First-principles data

Q: What does r2SCAN give for tetragonal GaAu3Mg4 (P4/mmm, tetragonal)?
A: The hyperbolic spectral bandwidth Δ(ħω) is 0.00 eV and the average interband ε₂ between 800 and 2500 nm is 40.

Q: What does r2SCAN give for hexagonal CuTi5Sb3 (P6_3/mcm, hexagonal)?
A: The Sb quadrupolar coupling magnitude is 81.1 MHz and the position of the highest-frequency peak in the antimony NQR spectrum is 21.9 MHz.